Relaxed structures from a DFT study of randomly placed Zr atoms on Si sites in Zr2Si (I4/mcm); 6.2 per 100 lattice sites, or 19% of the Si sites

They can include metastable forms, forms that only their symmetry keeps from distorting, and reference structures, such as a clean host or a free molecule. Many lattices were held, and may come from another functional. Learned potentials proposed many of the starting structures, and made any amorphous part.

A periodic cell (57 Si and 153 Zr atoms), relaxed in PBEsol with the lattice free:
210
Lattice="-13.1876 -6.5828 5.4162 -6.5809 13.1562 -5.3951 -3.2855 -9.874 -13.5114" pbc="T T T"
Zr -9.864 3.207 -17.572
Zr -8.713 -0.948 -16.36
Zr -10.925 0.952 -16.061
Zr -9.76 -3.132 -14.901
Si -9.851 3.326 -14.854
Si -13.251 -0.028 -14.83
Zr -4.337 -7.645 -13.687
Zr -5.48 -4.344 -13.667
Zr -8.855 0.918 -13.674
Zr -15.484 -5.484 -13.589
Zr -8.872 -5.507 -13.555
Zr -18.683 -4.305 -13.599
Zr -14.297 -2.331 -13.552
Zr -20.773 -2.228 -13.583
Zr -12.147 2.307 -13.582
Zr -12.063 -4.287 -13.543
Zr -17.525 -1.071 -13.519
Zr -15.512 1.058 -13.532
Zr -7.531 -2.224 -13.385
Zr -10.998 -1.016 -13.366
Si -9.896 -9.873 -12.199
Zr -19.591 -6.564 -12.161
Zr -13.155 -6.565 -12.239
Zr -6.658 -6.513 -12.19
Si -16.505 -3.269 -12.172
Zr -6.537 0.142 -12.163
Zr -9.759 3.205 -12.152
Si -9.859 -3.253 -12.133
Zr -13.263 -0.038 -12.118
Zr -15.501 -7.752 -10.857
Zr -10.935 -12.093 -10.828
Zr -14.206 -10.947 -10.839
Zr -18.639 -8.937 -10.79
Zr -12.096 -8.9 -10.794
Zr -4.391 -5.593 -10.807
Zr -14.298 -4.214 -10.796
Zr -5.546 -2.26 -10.8
Zr -18.68 -2.224 -10.779
Zr -21.943 -1.029 -10.767
Zr -17.534 1.034 -10.776
Zr -12.12 4.27 -10.808
Zr -7.73 -10.831 -10.743
Zr -5.585 -8.81 -10.737
Zr -8.892 -7.694 -10.728
Zr -17.389 -5.456 -10.714
Zr -10.829 -5.445 -10.732
Zr -20.733 -4.271 -10.671
Zr -7.702 -4.29 -10.656
Zr -15.487 -1.076 -10.7
Zr -8.828 -1.085 -10.66
Zr -14.297 2.241 -10.674
Zr -8.828 5.561 -10.728
Zr -12.059 -2.281 -10.635
Zr -10.965 1.021 -10.598
Zr -7.62 2.258 -10.529
Si -13.164 -13.158 -9.497
Si -16.407 -9.97 -9.493
Si -19.667 -6.602 -9.456
Si -6.545 6.579 -9.495
Si -9.928 -9.887 -9.4
Zr -13.243 -6.553 -9.364
Si -6.656 -6.596 -9.416
Si -16.46 -3.248 -9.369
Si -19.729 0.008 -9.431
Si -6.572 -0.04 -9.375
Si -16.517 3.262 -9.389
Si -9.932 3.284 -9.375
Si -9.871 -3.27 -9.276
Si -13.205 -0.028 -9.342
Zr -17.423 -7.723 -8.196
Zr -8.899 7.676 -8.241
Zr -15.396 -12.169 -8.135
Zr -12.139 -10.946 -8.097
Zr -7.69 -8.86 -8.071
Zr -4.373 -7.596 -8.137
Zr -8.87 -5.547 -8.051
Zr -18.643 -4.243 -8.125
Zr -20.732 -2.174 -8.112
Zr -17.52 -1.039 -8.054
Zr -18.737 2.23 -8.075
Zr -5.52 2.23 -8.06
Zr -7.661 4.262 -8.114
Zr -14.232 -8.92 -8.046
Zr -10.895 -7.675 -8.002
Zr -2.187 -5.598 -8.027
Zr -15.495 -5.468 -7.96
Zr -5.598 -4.36 -8.017
Zr -12.099 -4.286 -7.971
Zr -14.229 -2.263 -8.026
Zr -7.626 -2.257 -8.01
Zr -10.924 -1.038 -8.002
Zr -4.351 -0.998 -7.983
Zr -15.455 1.032 -8.041
Zr -8.844 1.024 -8.024
Zr -12.16 2.234 -8.004
Zr -14.268 4.277 -8.012
Zr -10.885 5.478 -7.947
Si -13.151 -13.191 -6.785
Si -16.488 -9.935 -6.767
Zr -6.681 6.606 -6.774
Si -9.86 9.884 -6.804
Si -9.923 -9.914 -6.715
Si -13.15 -6.581 -6.651
Si -6.616 -6.616 -6.734
Si -16.466 -3.256 -6.668
Si -9.879 -3.285 -6.689
Si -3.282 -3.257 -6.705
Si -19.737 0.001 -6.682
Si -13.197 -0.022 -6.69
Si -6.599 0.003 -6.689
Si -9.896 3.234 -6.683
Si -16.494 3.276 -6.719
Si -13.202 6.567 -6.686
Zr -14.187 -10.99 -5.485
Zr -4.29 -5.511 -5.455
Zr -8.894 -7.695 -5.42
Zr -15.408 -7.603 -5.432
Zr -7.662 -4.328 -5.415
Zr -18.71 -2.263 -5.393
Zr -12.132 -2.262 -5.357
Zr -5.565 -2.241 -5.378
Zr -8.84 -1.046 -5.357
Zr -2.23 -0.997 -5.413
Zr -17.485 1.032 -5.404
Zr -10.934 1.006 -5.368
Zr -4.339 1.036 -5.41
Zr -14.223 2.233 -5.391
Zr -7.641 2.247 -5.37
Zr -20.792 2.261 -5.391
Zr -12.142 4.301 -5.368
Zr -5.501 4.284 -5.387
Zr -15.451 5.533 -5.393
Zr -10.929 7.601 -5.446
Zr -7.669 8.911 -5.396
Zr -12.143 -8.847 -5.341
Zr -17.466 -5.517 -5.279
Zr -10.909 -5.54 -5.332
Zr -14.222 -4.33 -5.338
Zr -15.431 -1.047 -5.349
Zr -8.914 5.46 -5.337
Si -3.294 -3.239 -4.103
Si -6.597 0.002 -4.061
Si -16.442 3.282 -4.088
Si -3.26 3.254 -4.107
Si -13.192 6.575 -4.073
Si -6.579 6.573 -4.085
Zr -16.428 -9.895 -4.017
Si -13.169 -6.579 -4.022
Zr -6.55 -6.594 -4.004
Si -16.471 -3.286 -4.009
Si -9.882 -3.287 -4.019
Si -13.177 -0.023 -4.048
Si -9.912 3.248 -4.044
Zr -9.974 9.975 -4.026
Zr -1.02 -2.238 -2.782
Zr -2.238 1.019 -2.793
Zr -5.552 2.246 -2.752
Zr -18.675 2.288 -2.814
Zr -7.647 4.314 -2.768
Zr -17.477 5.543 -2.778
Zr -4.27 5.485 -2.836
Zr -10.942 -7.633 -2.688
Zr -15.413 -5.544 -2.69
Zr -12.122 -4.335 -2.687
Zr -5.529 -4.274 -2.657
Zr -14.216 -2.277 -2.703
Zr -7.639 -2.241 -2.7
Zr -17.492 -1.066 -2.73
Zr -10.928 -1.054 -2.696
Zr -4.348 -1.022 -2.732
Zr -15.416 1.018 -2.739
Zr -8.855 1.019 -2.721
Zr -12.161 2.22 -2.709
Zr -14.197 4.327 -2.738
Zr -10.957 5.54 -2.727
Zr -15.429 7.63 -2.721
Zr -8.865 7.604 -2.728
Zr -12.225 8.788 -2.659
Zr -14.164 -8.784 -2.608
Zr -8.878 -5.516 -2.629
Si -13.188 -0.061 -1.402
Si -6.612 0.011 -1.425
Si -16.417 3.276 -1.43
Si -9.895 3.29 -1.434
Si -3.305 3.264 -1.438
Si -13.208 6.581 -1.413
Si -13.161 -6.558 -1.325
Si -16.453 -3.308 -1.346
Si -9.874 -3.276 -1.345
Zr -2.2 -1.005 -0.218
Zr -18.646 4.317 -0.198
Zr -5.605 -2.193 -0.109
Zr -17.493 1.035 -0.061
Zr -10.97 0.977 -0.097
Zr -4.387 1.018 -0.085
Zr -14.138 2.16 -0.114
Zr -7.596 2.209 -0.089
Zr -12.131 -8.823 -0.01
Zr -10.91 -5.523 -0.017
Zr -14.205 -4.329 -0.027
Zr -7.643 -4.315 0.014
Zr -12.124 -2.271 -0.025
Zr -15.415 -1.08 -0.025
Zr -8.828 -1.038 -0.016
Si -13.156 -6.565 1.307
Si -9.875 -3.279 1.325
Si -13.163 -0.079 1.304
Zr -12.119 -4.316 2.644
Zr -14.211 -2.285 2.647
Si -13.135 -6.559 3.954

A periodic cell (57 Si and 153 Zr atoms), relaxed in PBEsol with the lattice free:
210
Lattice="-3.2859 -3.2828 -13.5176 -3.2936 -16.4568 2.7165 -16.4714 3.2913 2.7124" pbc="T T T"
Si -3.257 -3.294 -12.168
Si -6.6 -6.519 -12.145
Si -9.906 -3.324 -12.064
Zr -8.896 -14.25 -10.871
Zr -5.619 -2.204 -10.852
Zr -7.611 -10.972 -10.774
Zr -5.654 -8.729 -10.808
Zr -4.381 -5.536 -10.835
Zr -7.639 -4.331 -10.752
Zr -7.56 -17.475 -10.71
Zr -10.953 -12.165 -10.715
Zr -12.164 -8.798 -10.659
Zr -8.801 -7.604 -10.727
Zr -10.937 -5.562 -10.721
Zr -14.229 -4.336 -10.745
Zr -12.099 -2.307 -10.689
Zr -15.493 -1.087 -10.718
Zr -19.842 -6.544 -9.596
Si -16.429 -9.909 -9.462
Si -9.929 -16.422 -9.416
Zr -6.656 -13.371 -9.429
Si -13.172 -13.121 -9.407
Si -9.872 -9.865 -9.381
Si -13.193 -6.571 -9.385
Si -6.612 -6.548 -9.426
Si -16.458 -3.319 -9.444
Si -9.876 -3.33 -9.398
Zr -3.301 -3.189 -9.426
Zr -21.912 -12.169 -8.228
Zr -20.86 -8.906 -8.174
Zr -20.754 -15.358 -8.112
Zr -10.937 -14.183 -8.067
Zr -17.5 -14.123 -8.067
Zr -15.393 -12.11 -8.098
Zr -18.662 -10.904 -8.122
Zr -12.129 -10.888 -8.06
Zr -14.211 -8.828 -8.084
Zr -7.635 -8.803 -8.066
Zr -17.429 -7.678 -8.137
Zr -10.929 -7.606 -8.054
Zr -4.408 -7.519 -8.087
Zr -8.848 -5.554 -8.079
Zr -15.417 -5.526 -8.063
Zr -18.651 -4.25 -8.083
Zr -12.133 -4.34 -8.068
Zr -14.237 -2.3 -8.135
Zr -7.658 -2.244 -8.091
Zr -17.469 -1.08 -8.13
Zr -10.876 -1.087 -8.135
Zr -12.17 -17.507 -8.034
Zr -14.172 -15.344 -8.043
Zr -8.878 -12.081 -7.972
Zr -5.661 -11 -8.033
Zr -5.59 -4.37 -8.039
Zr -7.72 -15.529 -7.942
Si -19.713 -13.09 -6.783
Si -16.418 -9.891 -6.762
Si -9.883 -3.317 -6.752
Si -3.264 -3.302 -6.755
Zr -13.199 0.024 -6.785
Si -16.463 -16.428 -6.741
Si -9.972 -16.446 -6.687
Si -6.642 -13.192 -6.676
Si -13.151 -13.118 -6.738
Si -9.888 -9.839 -6.703
Zr -19.774 -6.583 -6.749
Si -13.185 -6.586 -6.738
Si -6.634 -6.59 -6.727
Si -16.424 -3.287 -6.732
Zr -18.767 -15.32 -5.461
Zr -21.907 -14.129 -5.504
Zr -4.378 -5.61 -5.468
Zr -5.615 -2.203 -5.515
Zr -12.186 -15.373 -5.392
Zr -5.555 -15.42 -5.44
Zr -8.907 -14.207 -5.383
Zr -15.381 -14.121 -5.434
Zr -17.501 -12.086 -5.406
Zr -10.926 -12.088 -5.386
Zr -14.198 -10.9 -5.403
Zr -7.652 -10.901 -5.372
Zr -18.618 -8.912 -5.397
Zr -12.136 -8.825 -5.385
Zr -15.408 -7.647 -5.398
Zr -8.845 -7.614 -5.382
Zr -10.933 -5.559 -5.408
Zr -17.409 -5.489 -5.359
Zr -14.21 -4.351 -5.38
Zr -7.624 -4.343 -5.426
Zr -12.121 -2.289 -5.357
Zr -8.877 -1.034 -5.444
Zr -17.425 1.068 -5.399
Zr -7.733 -17.41 -5.314
Zr -4.392 -12.198 -5.306
Zr -20.759 -10.917 -5.347
Zr -5.599 -8.797 -5.338
Zr -18.625 -2.286 -5.339
Zr -15.44 -1.098 -5.306
Si -9.97 -16.418 -4.059
Si -6.648 -13.182 -4.061
Si -9.895 -9.854 -4.053
Si -13.175 -6.605 -4.061
Si -6.585 -6.581 -4.057
Si -9.882 -3.302 -4.107
Zr -3.316 -3.26 -4.076
Si -19.731 -13.123 -4.031
Si -13.169 -13.112 -4.037
Si -16.405 -9.87 -4.044
Si -3.255 -9.884 -3.963
Si -16.404 -3.308 -3.992
Si -13.156 0.007 -4.038
Zr -19.762 -6.59 -3.918
Zr -7.615 -2.305 -2.913
Zr -5.506 -17.417 -2.818
Zr -4.377 -14.173 -2.815
Zr -8.809 -5.563 -2.791
Zr -12.17 -4.382 -2.781
Zr -15.398 1.009 -2.752
Zr -7.67 -15.42 -2.744
Zr -10.952 -14.163 -2.716
Zr -15.406 -12.093 -2.701
Zr -8.872 -12.114 -2.723
Zr -18.672 -10.877 -2.738
Zr -12.132 -10.88 -2.702
Zr -5.566 -10.916 -2.733
Zr -14.192 -8.821 -2.704
Zr -7.636 -8.833 -2.723
Zr -10.926 -7.622 -2.7
Zr -4.316 -7.615 -2.717
Zr -15.383 -5.535 -2.684
Zr -5.588 -4.37 -2.65
Zr -14.191 -2.242 -2.657
Zr -17.432 -1.092 -2.713
Zr -10.925 -0.995 -2.742
Zr -14.189 -15.332 -2.627
Zr -17.513 -14.141 -2.639
Zr -17.425 -7.649 -2.643
Zr -2.212 -5.563 -2.636
Zr -18.627 -4.26 -2.597
Zr -4.427 -0.955 -2.648
Zr -1.061 -2.196 -2.547
Si -3.269 -9.913 -1.452
Si -9.923 -16.438 -1.411
Si -6.598 -13.156 -1.419
Si -19.754 -13.098 -1.4
Si -13.178 -13.089 -1.363
Si -9.884 -9.878 -1.387
Si -16.416 -9.844 -1.369
Si -13.15 -6.594 -1.35
Si -6.583 -6.614 -1.37
Si -13.175 0.004 -1.362
Si -16.398 -3.291 -1.305
Zr -9.916 -3.292 -1.346
Si -3.365 -3.246 -1.328
Zr -6.771 -0.106 -1.336
Zr -5.427 -15.504 -0.101
Zr -12.188 -15.332 -0.12
Zr -8.9 -14.216 -0.144
Zr -4.329 -12.107 -0.111
Zr -17.402 -12.04 -0.098
Zr -7.648 -10.917 -0.055
Zr -5.483 -8.887 -0.124
Zr -8.883 -7.664 -0.079
Zr -2.31 -7.701 -0.135
Zr -1.095 -4.216 -0.063
Zr -10.982 1.027 -0.059
Zr -15.415 -14.187 0.019
Zr -10.916 -12.092 -0.029
Zr -14.198 -10.874 -0.012
Zr -18.682 -8.866 0
Zr -12.095 -8.824 -0.004
Zr -15.382 -7.618 -0.007
Zr -17.454 -5.56 0.001
Zr -4.311 -5.512 -0.018
Zr -14.15 -4.355 -0.019
Zr -7.652 -4.35 0.029
Zr -15.392 -1.009 -0.008
Zr -2.258 -1.008 0.024
Zr -10.94 -5.581 0.081
Zr -5.544 -2.267 0.132
Zr -12.156 -2.195 0.107
Zr -14.126 2.197 0.113
Zr -8.92 -1.058 0.253
Zr -6.598 -13.352 1.344
Zr -19.564 -13.137 1.335
Si -13.164 -13.13 1.329
Si -9.856 -9.865 1.328
Si -3.313 -9.919 1.307
Si -16.431 -9.826 1.331
Si -16.396 -3.298 1.258
Si -13.148 -6.602 1.36
Zr -6.628 -6.648 1.387
Si -9.907 -3.327 1.442
Si -13.168 -0.006 1.399
Zr -15.443 -12.047 2.607
Zr -12.064 -10.889 2.646
Zr -15.365 -5.596 2.64
Zr -10.901 -14.245 2.719
Zr -14.182 -8.83 2.69
Zr -17.502 -7.622 2.666
Zr -10.906 -7.643 2.701
Zr -14.157 -2.239 2.669
Zr -15.402 1.035 2.74
Zr -8.852 -12.053 2.78
Zr -18.645 -10.839 2.766
Zr -12.132 -4.367 2.762
Zr -7.735 -15.471 2.906
Si -16.394 -9.84 4.029
Zr -13.219 -13.183 4.094
Si -19.716 -13.139 4.118

A periodic cell (57 Si and 153 Zr atoms), relaxed in PBEsol with the lattice free:
210
Lattice="-13.1533 6.5844 -0.0198 3.2989 9.8585 13.5305 3.2746 9.888 -13.5469" pbc="T T T"
Si 3.258 9.908 -12.23
Zr -7.691 15.485 -10.979
Zr 1.036 10.937 -10.867
Zr -2.238 12.137 -10.851
Zr -4.344 14.208 -10.872
Si -3.313 9.928 -9.472
Si 3.265 9.905 -9.522
Zr -6.662 13.249 -9.518
Si -0.004 13.165 -9.498
Si -3.291 16.453 -9.472
Zr 1.007 8.864 -8.182
Zr -7.645 10.931 -8.151
Zr -1.064 10.943 -8.155
Zr 2.245 12.152 -8.203
Zr -2.251 14.194 -8.155
Zr 1.044 15.421 -8.173
Zr -7.621 17.492 -8.241
Zr -4.348 12.11 -8.091
Zr -8.909 14.241 -8.132
Zr -5.509 15.449 -8.055
Si 3.28 9.906 -6.866
Si 0.009 13.203 -6.853
Si -6.581 19.742 -6.878
Si -0.078 6.609 -6.815
Si -3.309 9.887 -6.79
Si -6.602 13.151 -6.767
Si -3.265 16.432 -6.836
Zr 2.26 7.572 -5.703
Zr 1.03 10.969 -5.58
Zr -5.496 17.473 -5.556
Zr -8.887 18.674 -5.62
Zr -7.638 22.035 -5.558
Zr -1.094 8.891 -5.548
Zr -2.249 12.148 -5.512
Zr 2.269 14.243 -5.507
Zr -7.603 15.407 -5.488
Zr -1.022 15.447 -5.508
Zr 1.094 17.481 -5.53
Zr -2.309 18.672 -5.546
Zr -4.322 7.617 -5.442
Zr -5.565 10.905 -5.444
Zr -4.337 14.202 -5.447
Zr 0.946 4.426 -5.331
Zr -7.614 8.808 -5.338
Zr -8.795 12.16 -5.294
Si 0.051 13.208 -4.232
Zr 3.194 9.693 -4.08
Si -3.324 9.886 -4.127
Si -6.577 13.14 -4.092
Si -3.301 16.453 -4.13
Si 3.323 16.488 -4.149
Zr -6.682 19.734 -4.132
Zr 0.094 6.772 -4.024
Si -9.862 9.883 -4.008
Zr -1.028 10.964 -2.998
Zr -2.213 14.222 -2.912
Zr 1.098 15.494 -2.886
Zr -5.536 8.806 -2.795
Zr 2.321 12.036 -2.801
Zr -4.357 12.189 -2.797
Zr -5.598 15.338 -2.81
Zr 5.554 17.511 -2.771
Zr -4.369 18.72 -2.767
Zr -1.036 4.339 -2.652
Zr -4.31 5.502 -2.732
Zr -8.833 7.604 -2.714
Zr -2.261 7.631 -2.697
Zr -12.119 8.833 -2.705
Zr -7.607 10.915 -2.682
Zr 4.258 14.258 -2.697
Zr -1.105 17.488 -2.693
Zr 2.279 18.733 -2.737
Zr -2.298 20.838 -2.682
Zr -5.503 22.002 -2.683
Zr -10.883 12.096 -2.587
Zr -8.753 14.147 -2.612
Zr -7.654 17.454 -2.596
Zr 0.979 8.906 -2.379
Zr 0.028 13.157 -1.47
Si -6.568 6.559 -1.431
Si -9.88 9.857 -1.356
Zr -3.2 10.001 -1.352
Si 3.311 16.53 -1.439
Si -6.618 19.731 -1.367
Si -0.001 19.814 -1.371
Si -3.296 23.048 -1.384
Si -3.245 3.293 -1.339
Si -0.01 6.538 -1.258
Si -6.559 13.134 -1.337
Si -9.822 16.405 -1.3
Zr -3.433 16.419 -1.334
Zr 2.361 14.293 -0.159
Zr -5.483 4.304 -0.068
Zr -8.857 5.521 -0.122
Zr -7.651 8.87 -0.091
Zr 1.001 17.587 -0.114
Zr 4.37 18.773 -0.123
Zr -7.609 21.993 -0.117
Zr -5.554 24.096 -0.077
Zr -1.031 2.246 -0.007
Zr -10.909 7.629 -0.022
Zr -4.287 7.652 -0.043
Zr -8.807 12.085 0.006
Zr -7.596 15.363 0.04
Zr -8.84 18.661 0.041
Zr -2.212 18.755 0.045
Zr -4.362 20.779 -0.045
Zr 2.267 20.816 -0.011
Zr -1.037 22.034 -0.042
Zr 1.046 4.302 0.055
Zr -2.248 5.517 0.057
Zr 2.257 7.587 0.086
Zr 1.097 10.795 0.066
Zr -5.55 10.936 0.077
Zr -4.401 14.119 0.067
Zr -1.052 15.47 0.051
Zr -5.655 17.53 0.084
Zr -1.036 8.749 0.162
Zr -2.245 12.184 0.215
Zr -6.589 6.636 1.318
Si -9.858 9.861 1.342
Zr 3.225 16.539 1.318
Si -6.64 19.76 1.309
Si 0.032 19.817 1.296
Si -3.309 23.028 1.259
Si -3.27 3.28 1.358
Si 0.007 6.536 1.423
Si -3.295 9.863 1.428
Si -6.601 13.138 1.408
Zr 0.18 13.132 1.415
Si -9.834 16.401 1.393
Si -3.328 16.469 1.357
Zr -5.601 21.967 2.549
Zr -0.946 17.608 2.603
Zr -4.387 18.778 2.603
Zr -2.211 20.788 2.618
Zr -1.034 4.308 2.711
Zr -12.095 8.82 2.665
Zr 1.058 8.796 2.745
Zr -7.626 10.895 2.699
Zr -10.893 12.1 2.7
Zr -8.82 14.168 2.719
Zr 4.304 14.196 2.717
Zr -5.573 15.38 2.691
Zr -7.63 17.493 2.687
Zr 5.533 17.549 2.719
Zr 2.197 18.78 2.745
Zr -4.306 5.495 2.754
Zr -8.868 7.649 2.751
Zr -2.244 7.609 2.757
Zr -5.505 8.87 2.811
Zr -1.056 10.846 2.832
Zr 2.339 12.027 2.832
Zr -4.356 12.106 2.751
Zr -2.241 14.166 2.763
Zr 0.993 15.412 2.884
Si 0.019 6.559 4.05
Si -9.858 9.877 4.044
Zr -3.175 16.518 4.037
Si -6.597 19.756 4.015
Si -3.285 9.869 4.125
Si -6.596 13.154 4.063
Si -9.841 16.378 4.054
Si 3.236 16.473 4.064
Si 0.001 13.098 4.16
Zr -8.856 18.626 5.329
Zr -7.672 22.057 5.277
Zr 1.046 4.32 5.374
Zr -4.3 7.589 5.396
Zr 2.264 7.596 5.418
Zr -7.595 8.821 5.383
Zr -1.01 8.818 5.389
Zr -5.559 10.924 5.407
Zr -8.833 12.129 5.369
Zr 2.254 14.173 5.436
Zr -7.614 15.402 5.408
Zr -5.526 17.507 5.409
Zr 0.988 17.519 5.373
Zr 1.076 10.866 5.458
Zr -2.243 12.123 5.468
Zr -4.368 14.191 5.47
Zr -0.973 15.331 5.549
Zr -2.222 18.766 5.467
Si 0.023 6.577 6.706
Si -3.284 9.854 6.707
Si -6.622 13.178 6.731
Si 0.035 13.11 6.8
Si -9.839 16.419 6.76
Si -3.277 16.428 6.803
Zr -6.663 19.825 6.776
Zr -7.603 10.935 8.034
Zr -4.391 12.174 8.018
Zr 1.078 8.808 8.088
Zr -0.993 10.899 8.079
Zr 2.271 12.079 8.123
Zr -8.814 14.205 8.102
Zr -2.212 14.166 8.146
Zr -5.54 15.387 8.121
Zr 1.054 15.369 8.089
Zr -7.624 17.459 8.17
Zr -3.339 9.884 9.44
Si 0.048 13.132 9.467
Si -6.588 13.156 9.452
Si -9.856 16.446 9.459
Si -3.271 16.411 9.462
Zr 1.076 10.913 10.826
Zr -4.33 14.161 10.777
Zr -7.614 15.39 10.791
Zr -2.169 12.157 10.883
Si -9.831 16.457 12.123
